Computed values

MgTeO₄ (I-4) by DFT (PBEsol) (remark: doubtful: two programs disagree under PBEsol) → E_f -1.36 eV per atom
LiNbSeO₆ (R3) by DFT (PBEsol) (remark: doubtful: two programs disagree under PBEsol) → E_f -1.68 eV per atom
BaLaZr₂O₆ (P4/mmm) by DFT (r2SCAN) → E_f -3.48 eV per atom
HgZn₃STe₃ (Amm2) by AM05 (remark: doubtful: it includes the strain energy of another functional's geometry) → E_f -0.37 eV per atom
Ta₅Nb₃Pt₄ (I4mm) by RPA@r2SCAN → E_f -0.44 eV per atom
RuNi₂Cu (P-6m2) by DFT-LDA (remark: doubtful: it includes the strain energy of another functional's geometry) → E_f 0.11 eV per atom
Zn₈Sn₃GeO₁₆ (Cm) by r2SCAN+D3(BJ) → E_f -1.64 eV per atom
WPt (Pmma) by DFT (r2SCAN) → E_f -0.24 eV per atom
B7AlN4P4 (P3m1) by DFT-LDA (remark: doubtful: it includes the strain energy of another functional's geometry) → E_f -0.61 eV per atom
K₂Li₂TiS₄ (C222) by SevenNet-0 (machine-learned potential) → E_f -1.40 eV per atom
Ga₆P₃As₂Sb (P3m1) by DFT-LDA → E_f -0.27 eV per atom
InHgF₃ (Pm-3m) by DFT (r2SCAN) → E_f -1.59 eV per atom
CaMg₂Cu₄ (I4/mmm) by PET-OMAD-S (machine-learned potential) → E_f -0.05 eV per atom
Cd₅SSe₄ (R3m) by PET-OMAD-S (machine-learned potential) → E_f -0.57 eV per atom
RhPtAl₂ (P4/mmm) by DFT (PBEsol) → E_f -1.02 eV per atom
Y₅N₄ (R-3m) by HSE06+D3(BJ) → E_f -1.79 eV per atom
YCuInAl₄ (P4/mmm) by DFT (r2SCAN) → E_f -0.27 eV per atom
Pt₂AgCu₅ (P4/mmm) by PET-OMat-S (machine-learned potential) → E_f -0.08 eV per atom
Sc₂N (I4₁/amd) by r2SCAN+D3(BJ)-ATM → E_f -1.46 eV per atom
InGaN₂ (I-42d) by PET-MAD-S 1.6+D3(BJ) (machine-learned potential) → E_f -0.42 eV per atom
Ge₄PbC₃ (P3m1) by DFT (PBEsol) → E_f 0.83 eV per atom
Mg₂HgZn₂Se₅ (R3m) by DFT-LDA (remark: doubtful: it includes the strain energy of another functional's geometry) → E_f -0.76 eV per atom
NbTa2W3 (Cmm2) by DFT (PBEsol) → E_f -0.03 eV per atom
ZrGaTl₂ (I4/mmm) by hybrid DFT (HSE06) → E_f -0.09 eV per atom
Ti₄N₅ (I4/m) by DFT-LDA → E_f -1.99 eV per atom
TlGaAlP3 (P3m1) by MACE-MPA-0 (machine-learned potential) → E_f -0.25 eV per atom
Mg₃GeN (Pm-3m) by DFT (PBEsol) → E_f -0.48 eV per atom
Hf₄C₂SbP (P-6m2) by DFT (r2SCAN) → E_f -1.06 eV per atom
Cd₃S₂Te (P3m1) by PET-OMat-S+D3(BJ) (machine-learned potential) → E_f -0.53 eV per atom
MgHfO₃ (C2/m) by DFT (PBEsol) → E_f -3.04 eV per atom
MgHfN₂ (P3m1) by RPA@r2SCAN → E_f -1.49 eV per atom
Ti₄WPd₃ (P4/mmm) by r2SCAN+SOC → E_f -0.40 eV per atom